At the r2SCAN level, Li2TaNbOs2Si2 (space group P-4m2) shows a r2SCAN band gap without spin-orbit coupling of 0.39 eV.
According to r2SCAN, HIO4Zn (space group No. 9) has a r2SCAN band gap without spin-orbit coupling of 3.93 eV.